Calculated properties

With PBEsol+SOC, we obtain for Sn3ZnSr2 [P6_3/mmc] a plasma energy (a) of 1.6 eV and a plasma energy (c) of 1.2 eV.

Calculations on CrB-type SrGe [Cmcm] with r2SCAN yield a plasma energy of 2.6 eV, a root mean square Fermi speed of 0.54 ×10⁶ m/s, a coupling weighted logarithmic mean phonon energy of 13 meV, a coupling weighted root mean square phonon energy of 15 meV, a lambda times mean square phonon energy of 48 meV² and a phonon energy below which half of lambda lies of 14 meV.

Calculations on Ru3Ta [I4/mmm] with r2SCAN yield a plasma energy of 6.1 eV, a root mean square Fermi speed of 0.46 ×10⁶ m/s, a states of both spins at Fermi level of 0.96 per eV per atom, an electron phonon coupling lambda of 0.74, a transport electron phonon coupling of 0.73 and a phonon energy below which half of the transport coupling lies of 17 meV.

With r2SCAN, we obtain for AlY2Si2 [Immm] a plasma energy of 4.0 eV, a root mean square Fermi speed of 0.51 ×10⁶ m/s, a states of both spins at Fermi level of 0.48 per eV per atom, an electron phonon coupling lambda of 0.39, a transport electron phonon coupling of 0.39 and a phonon energy below which half of the transport coupling lies of 23 meV.

Calculations on Sc3As2Te [P6_3/mmc] with r2SCAN yield a plasma energy of 2.9 eV, a root mean square Fermi speed of 0.49 ×10⁶ m/s, a coupling weighted logarithmic mean phonon energy of 22 meV, a coupling weighted root mean square phonon energy of 25 meV, a lambda times mean square phonon energy of 81 meV² and a phonon energy below which half of lambda lies of 26 meV.

With r2SCAN, we obtain for Zn3Nd [Pnma] a plasma energy (a) of 3.3 eV, a plasma energy (b) of 3.2 eV and a plasma energy (c) of 3.4 eV.

Calculations on hexagonal Mo5Si3 with r2SCAN yield a plasma energy of 3.3 eV, a root mean square Fermi speed of 0.29 ×10⁶ m/s, a states of both spins at Fermi level of 0.74 per eV per atom, an electron phonon coupling lambda of 0.64, a transport electron phonon coupling of 0.66 and a phonon energy below which half of the transport coupling lies of 18 meV.

Calculations on In2PtSr [Cmcm] with r2SCAN yield a plasma energy of 4.3 eV, a root mean square Fermi speed of 0.65 ×10⁶ m/s, a coupling weighted logarithmic mean phonon energy of 9.6 meV, a coupling weighted root mean square phonon energy of 11 meV, a lambda times mean square phonon energy of 43 meV² and a phonon energy below which half of lambda lies of 10 meV.

With r2SCAN, we obtain for Y8C3O [R-3m] a plasma energy of 2.7 eV, a root mean square Fermi speed of 0.35 ×10⁶ m/s, a states of both spins at Fermi level of 0.51 per eV per atom, an electron phonon coupling lambda of 0.28, a transport electron phonon coupling of 0.32 and a phonon energy below which half of the transport coupling lies of 20 meV.

With PBEsol+SOC, we obtain for CuNiSb2 [P-3m1] a plasma energy of 6.2 eV, a root mean square Fermi speed of 0.85 ×10⁶ m/s, a coupling weighted logarithmic mean phonon energy of 13 meV, a coupling weighted root mean square phonon energy of 15 meV, a lambda times mean square phonon energy of 67 meV² and a phonon energy below which half of lambda lies of 14 meV.

Calculations on Sc5SeS4 [R-3m] with r2SCAN yield a plasma energy of 4.9 eV, a root mean square Fermi speed of 0.54 ×10⁶ m/s, a states of both spins at Fermi level of 0.58 per eV per atom, an electron phonon coupling lambda of 0.84, a transport electron phonon coupling of 1.09 and a phonon energy below which half of the transport coupling lies of 15 meV.

Calculations on Sn2Ru [I4/mcm] with PBEsol+SOC yield a plasma energy of 5.3 eV, a root mean square Fermi speed of 0.59 ×10⁶ m/s, a coupling weighted logarithmic mean phonon energy of 11 meV, a coupling weighted root mean square phonon energy of 13 meV, a lambda times mean square phonon energy of 100 meV² and a phonon energy below which half of lambda lies of 9.9 meV.

Calculations on Ni2Si [Pmmn] with r2SCAN yield a plasma energy of 4.3 eV, a root mean square Fermi speed of 0.46 ×10⁶ m/s, a coupling weighted logarithmic mean phonon energy of 21 meV, a coupling weighted root mean square phonon energy of 26 meV, a lambda times mean square phonon energy of 130 meV² and a phonon energy below which half of lambda lies of 21 meV. In the lab, Ni2Si (Pnma) shows a plasma energy of 2.4 eV (optical).

Calculations on Hf5MnZn4 [P4/mmm] with r2SCAN yield a plasma energy of 2.5 eV, a root mean square Fermi speed of 0.38 ×10⁶ m/s, a states of both spins at Fermi level of 0.30 per eV per atom, an electron phonon coupling lambda of 0.16, a transport electron phonon coupling of 0.18 and a phonon energy below which half of the transport coupling lies of 14 meV.

With r2SCAN, we obtain for AlNb3C2 [P6_3/mmc] a plasma energy of 2.4 eV, a root mean square Fermi speed of 0.33 ×10⁶ m/s, a states of both spins at Fermi level of 0.26 per eV per atom, an electron phonon coupling lambda of 0.40, a transport electron phonon coupling of 0.38 and a phonon energy below which half of the transport coupling lies of 27 meV.

Calculations on Hf2Se [P6_3/mmc] with PBEsol+SOC yield a plasma energy (a) of 2.7 eV and a plasma energy (c) of 1.4 eV.

With PBEsol, we obtain for Co3Fe2 [I4/mmm] a plasma energy (carriers by spin, majority) of 5.5 eV, a states at Fermi level (carriers by spin, majority) of 0.15 per eV per atom, an electron phonon coupling lambda (carriers by spin, majority) of 0.077, a transport electron phonon coupling (carriers by spin, majority) of 0.073, a plasma energy (carriers by spin, minority) of 2.2 eV and a states at Fermi level (carriers by spin, minority) of 0.50 per eV per atom.

Calculations on Ga8Ir3Er3 [Immm] with r2SCAN yield a plasma energy of 3.0 eV, a root mean square Fermi speed of 0.37 ×10⁶ m/s, a states of both spins at Fermi level of 0.44 per eV per atom, an electron phonon coupling lambda of 0.49, a transport electron phonon coupling of 0.50 and a phonon energy below which half of the transport coupling lies of 12 meV.

Calculations on Al3Au4MgSr2 [P-4m2] with PBEsol+SOC yield a plasma energy (a) of 4.8 eV and a plasma energy (c) of 3.0 eV.

With r2SCAN, we obtain for TiNiSi-type AlPdY a plasma energy (a) of 3.6 eV, a plasma energy (b) of 4.0 eV and a plasma energy (c) of 2.8 eV.

With PBEsol+SOC, we obtain for Au2Sr [Imma] a plasma energy of 4.5 eV, a root mean square Fermi speed of 0.76 ×10⁶ m/s, a states of both spins at Fermi level of 0.32 per eV per atom, an electron phonon coupling lambda of 0.24, a transport electron phonon coupling of 0.24 and a phonon energy below which half of the transport coupling lies of 6.8 meV.

With r2SCAN, we obtain for NiP [Cmc21] a plasma energy of 2.7 eV, a root mean square Fermi speed of 0.32 ×10⁶ m/s, a states of both spins at Fermi level of 0.34 per eV per atom, an electron phonon coupling lambda of 0.29, a transport electron phonon coupling of 0.32 and a phonon energy below which half of the transport coupling lies of 21 meV.

Calculations on Pd5HgAs [P4/mmm] with r2SCAN yield a plasma energy of 5.1 eV, a root mean square Fermi speed of 0.67 ×10⁶ m/s, a states of both spins at Fermi level of 0.36 per eV per atom, an electron phonon coupling lambda of 0.20, a transport electron phonon coupling of 0.21 and a phonon energy below which half of the transport coupling lies of 12 meV.

Calculations on Hg3Y [P6_3/mmc] with r2SCAN yield a plasma energy of 5.2 eV, a root mean square Fermi speed of 0.73 ×10⁶ m/s, a coupling weighted logarithmic mean phonon energy of 6.5 meV, a coupling weighted root mean square phonon energy of 8.6 meV, a lambda times mean square phonon energy of 45 meV² and a phonon energy below which half of lambda lies of 6.3 meV.

Calculations on SrY2Se3 [P-3m1] with r2SCAN yield a plasma energy of 3.1 eV, a root mean square Fermi speed of 0.51 ×10⁶ m/s, a coupling weighted logarithmic mean phonon energy of 12 meV, a coupling weighted root mean square phonon energy of 14 meV, a lambda times mean square phonon energy of 96 meV² and a phonon energy below which half of lambda lies of 11 meV.

With r2SCAN, we obtain for hcp Re [P63/mmc] a plasma energy of 7.7 eV, a root mean square Fermi speed of 0.69 ×10⁶ m/s, a coupling weighted logarithmic mean phonon energy of 14 meV, a coupling weighted root mean square phonon energy of 16 meV, a lambda times mean square phonon energy of 200 meV² and a phonon energy below which half of lambda lies of 14 meV.

Calculations on PdSrSi [P2_13] with r2SCAN yield a plasma energy of 2.6 eV, a root mean square Fermi speed of 0.54 ×10⁶ m/s, a states of both spins at Fermi level of 0.20 per eV per atom, an electron phonon coupling lambda of 0.17, a transport electron phonon coupling of 0.17 and a phonon energy below which half of the transport coupling lies of 15 meV.

With PBEsol+SOC, we obtain for Hf3C2N [P-3m1] a plasma energy of 5.4 eV, a root mean square Fermi speed of 0.93 ×10⁶ m/s, a states of both spins at Fermi level of 0.16 per eV per atom, an electron phonon coupling lambda of 0.28, a transport electron phonon coupling of 0.33 and a phonon energy below which half of the transport coupling lies of 50 meV.

Calculations on SnIn2ZnBa [I4mm] with PBEsol+SOC yield a plasma energy of 3.3 eV, a root mean square Fermi speed of 0.73 ×10⁶ m/s, a states of both spins at Fermi level of 0.22 per eV per atom, an electron phonon coupling lambda of 0.28, a transport electron phonon coupling of 0.28 and a phonon energy below which half of the transport coupling lies of 8.6 meV.

Calculations on SnIrTm [P-62m] with r2SCAN yield a plasma energy of 3.7 eV, a root mean square Fermi speed of 0.42 ×10⁶ m/s, a states of both spins at Fermi level of 0.61 per eV per atom, an electron phonon coupling lambda of 0.61, a transport electron phonon coupling of 0.73 and a phonon energy below which half of the transport coupling lies of 9.5 meV.

Calculations on Zn3Ni2Ca [P6/mmm] with r2SCAN yield a plasma energy (a) of 3.6 eV and a plasma energy (c) of 6.2 eV.

Calculations on PdP3 [Im-3] with r2SCAN yield a plasma energy of 2.5 eV, a root mean square Fermi speed of 0.28 ×10⁶ m/s, a coupling weighted logarithmic mean phonon energy of 29 meV, a coupling weighted root mean square phonon energy of 36 meV, a lambda times mean square phonon energy of 850 meV² and a phonon energy below which half of lambda lies of 33 meV.